Computed values

formula & space group & system & theory & remark & result \\
\hline
gaseous Co(CO)2(NO)(NH3) & - & name: amminedicarbonyl(nitrosyl)cobalt & r²SCAN-D4//ωB97X-D3(BJ) & not checked against measurements; the ion is at best metastable & adiabatic electron affinity 0.61 eV; anion vertical detachment energy 1.30 eV \\
free-standing (011) slab of polar orthorhombic (Pca21) ZrO₂ with 8 cation layers & - & polar axis c, with 3 NH3 taken up on each face per 38 Å² cell & r²SCAN+rVV10 & not checked against measurements; it may have no barrier to the lower form; only metastable & change from the bulk in the spacing between cation layers 7 and 8 (counted from the polarization's positive face) -5.7 % \\
a-SiO₂ with Si-CH₃ species at an areal density of 4.1 nm⁻² & - & etch step (*O)2Si(CH3)2 + HF(g) + HF(g) → (*O)2SiF(CH3) + CH4(g) + HF(g) (HF replacing CH3, with a second HF as the proton's relay), at the Si that starts bonded to O at 1.64, O at 1.65, C at 1.84 and C at 1.85 Å, whose 1.85 Å bond breaks, 1.45 nm² cell & HSE06-D3(BJ)//r²SCAN+rVV10 with a ωB97M-V cluster correction & not checked against measurements; a better way to the gas may need less; may include the release of crowding strain; one patch of a glass that a learned potential made; one site of one small amorphous model & desorption energy of both gaseous products 0.51 eV \\
dissociative ionization of gas-phase AlFI₂ by electron impact to give AlFI⁺ + I + 2e⁻ & - & - & ωB97M-V//ωB97X-D3(BJ) & not checked against measurements & thermochemical threshold energy at 0 K 11.07 eV \\
bixbyite In2O3 & Ia-3 & Mg on In's site next to a vacancy of In, charge -1, spin 1/2, on the In site with 6 O at a mean 2.18 Å and the In site with 6 O at a mean 2.19 Å, about C1 symmetry, nucleus: Mg with 5 O at 2.05 to 2.15 Å, part of the defect, 2.52 Å from the atom with the most spin & PBEsol on HSE06 geometries & - & quadrupole coupling eQVzz/h of ²⁵Mg 7.30 MHz; net spin on the atom (in its Voronoi cell) 0.000 electrons \\
hydrogen loss from adsorbed SiH₂F (SiH₂F* → SiHF* + H*) on the Si/Ti-terminated C54-TiSi₂(131) slab with bulk axes a < b < c & - & - & RPBE//rev-vdW-DF2 & - & activation barrier from the adsorbed reactant 0.57 eV \\
gas-phase ligand exchange MoH2Cp2 + AlH3 → MoH3Cp + AlH2Cp & - & - & ωB97M-V//ωB97X-D3(BJ) & not checked against measurements & transition-state enthalpy at 298 K (relative to the separated reactants, singlet path, step 1 of 2) 85.6 kJ/mol \\
(100) germanium with a 2×1 dimer reconstruction and every dimer atom singly H-terminated & - & etch step (*Ge)2(*GeH)GeH + HCl(g) → (*Ge)2GeHCl + *GeH2 (HCl breaking the Ge-Ge dimer bond), 1.28 nm² cell & HSE06-D3(BJ)//r²SCAN+rVV10 & its k-points omit Γ, so the gap may be too wide & theoretical gap of the thin slab with its surface states (before the step) 1.74 eV; highest occupied level of the slab (before the step, relative to vacuum) -5.11 eV; lowest unoccupied level of the slab (before the step, relative to vacuum) -3.37 eV; theoretical gap of the thin slab with its surface states (at the transition state) 1.71 eV; theoretical gap of the thin slab with its surface states (with the products adsorbed) 1.86 eV \\